We ran HSE06 on r2SCAN geometries on a Ga atom (bonded to 4 O at 1.78 to 1.92 Å) in a-InGaZnO4 at a low density of 5.53 g/cm³ (defect-free, quenched sample 4) (remark: such values missed their lab check; a learned potential made the glass) and found that its quadrupole coupling C_Q of ⁷¹Ga is -27.8 MHz.
When substitutional Cd on the Si site in alpha-quartz silica (net spin 4 μB at charge +2 and 3 μB at charge +1, in a metastable form at charge +1) is calculated with DD-r2SCAN (remark: the same atoms are lower as another defect; the spin is unsure; such values missed their lab check), the vertical emission energy if radiative (electron capture at charge +2) is 7.18 eV, the vertical photoionization energy (electron release from charge +1) is 10.07 eV, the vertical emission energy if radiative (hole capture at charge +1) is 0.52 eV and the vertical photoionization energy (hole release from charge +2) is 3.40 eV.